First-principles data

amorphous Ga-Zn-O with Ga:Zn = 1:2, Ga atom (bonded to 4 O; 3.84 Å from the defect) at an O vacancy (charge +2; the missing O was bonded to 1 Ga and 3 Zn; nearest metals Zn at 2.3 Å, Zn at 2.8 Å, Zn at 3.3 Å, Zn at 3.3 Å and Zn at 3.6 Å) by r2SCAN (remark: such values missed their lab check; a learned potential made the glass; includes a lasting rearrangement of the glass) => C_Q(⁷¹Ga) 12.5 MHz, EFG tensor asymmetry 0.85
initially clean Cu(110) with 1.4 N atoms added per nm², recoil ejection of N from the surface, outward normal impulse on an outermost nitrogen atom bound to the surface via 5 copper neighbors, 0.72 nm² simulation cell at 0 K by r²SCAN molecular dynamics (remark: not checked against measurements) => est. post-escape outward K.E. of N (recoil energy 4.789 eV) 0.12 eV, est. post-escape outward K.E. of N (recoil energy 6.645 eV) 2.04 eV